Calculated properties

| compound | space group | functional | formation energy [eV per atom] |
|---|---|---|---|
| Ti3SiC2 | P63/mmc | PBEsol on rescaled r²SCAN geometries | -0.92 |